DFT results

Task: estimate the transition-state theory on RPBE with r²SCAN+rVV10's prefactor result for an isolated Ru atom adsorbed on Ta(110) covered by two pseudomorphic Nb overlayers (remark: not checked against measurements; the added element's arrangement is assumed).
Answer: hop frequency per pathway in the easiest direction at 25 °C 29000 s⁻¹, hop frequency per pathway in the easiest direction at 100 °C 1e+06 s⁻¹, hop frequency per pathway in the easiest direction at 250 °C 5.6e+07 s⁻¹ and hop frequency per pathway in the easiest direction at 400 °C 5.3e+08 s⁻¹

Q: What does transition-state theory on PBEsol with r²SCAN+rVV10's prefactor give for a single Au adatom on Cu(111) under 1.5% of biaxial tension (remark: not checked against measurements; only a scale, as the barrier is under 3 kT)?
A: The hop frequency per pathway in the easiest direction at 25 °C is 7.9e+10 s⁻¹, the hop frequency per pathway in the easiest direction at 100 °C is 1.4e+11 s⁻¹, the hop frequency per pathway in the easiest direction at 250 °C is 2.6e+11 s⁻¹ and the hop frequency per pathway in the easiest direction at 400 °C is 3.6e+11 s⁻¹.

Q: What does transition-state theory on HSE06//r²SCAN+rVV10 with r²SCAN+rVV10's prefactor give for an isolated platinum adatom on the clean (0001) face of alpha-phase Al2O3 (remark: the same calculation in r2SCAN+rVV10 missed its lab check on barriers)?
A: The hop frequency per pathway in the easiest direction at 25 °C is 880 s⁻¹, the hop frequency per pathway in the easiest direction at 100 °C is 68000 s⁻¹, the hop frequency per pathway in the easiest direction at 250 °C is 9.9e+06 s⁻¹ and the hop frequency per pathway in the easiest direction at 400 °C is 1.5e+08 s⁻¹.

Q: What does transition-state theory on RPBE with PBEsol's prefactor give for a single Rh adatom on Rh(111) with a 3:1 Rh:Ta mixed surface layer (remark: not checked against measurements; the program warned about an electronic state; the added element's arrangement is assumed)?
A: The hop frequency per pathway in the easiest direction at 25 °C is 82 s⁻¹, the hop frequency per pathway in the easiest direction at 100 °C is 10000 s⁻¹, the hop frequency per pathway in the easiest direction at 250 °C is 2.5e+06 s⁻¹ and the hop frequency per pathway in the easiest direction at 400 °C is 5.4e+07 s⁻¹.

Task: estimate the transition-state theory on r²SCAN+rVV10 with PBEsol's prefactor result for a molybdenum adatom on zirconium (0001) (remark: this method missed its lab check on barriers; functionals disagree on its spin; the slab's magnetism may be an artefact).
Answer: hop frequency per pathway in the easiest direction at 25 °C 4.7e+09 s⁻¹, hop frequency per pathway in the easiest direction at 100 °C 1.6e+10 s⁻¹ and hop frequency per pathway in the easiest direction at 250 °C 6.5e+10 s⁻¹

Task: estimate the transition-state theory on r²SCAN+rVV10 result for a gold adatom on aluminum (111) (remark: this method missed its lab check on barriers).
Answer: hop frequency per pathway in the easiest direction at 25 °C 7.7e+09 s⁻¹ and hop frequency per pathway in the easiest direction at 100 °C 2.2e+10 s⁻¹

Task: estimate the transition-state theory on RPBE with rev-vdW-DF2's prefactor result for an adsorbed Si monomer on the clean (001) surface of beta-Mo2N (remark: the same calculation in r2SCAN+rVV10 missed its lab check on barriers).
Answer: hop frequency per pathway in the easiest direction at 25 °C 1.8e-11 s⁻¹, hop frequency per pathway in the easiest direction at 100 °C 9.7e-07 s⁻¹, hop frequency per pathway in the easiest direction at 250 °C 0.25 s⁻¹ and hop frequency per pathway in the easiest direction at 400 °C 250 s⁻¹

Q: What does transition-state theory on RPBE give for a single Bi adatom on Ni(111) (remark: the same calculation in r2SCAN+rVV10 missed its lab check on barriers; only a scale, as the barrier is under 3 kT)?
A: The hop frequency per pathway in the easiest direction at 25 °C is 9.9e+10 s⁻¹, the hop frequency per pathway in the easiest direction at 100 °C is 1.6e+11 s⁻¹, the hop frequency per pathway in the easiest direction at 250 °C is 2.7e+11 s⁻¹ and the hop frequency per pathway in the easiest direction at 400 °C is 3.6e+11 s⁻¹.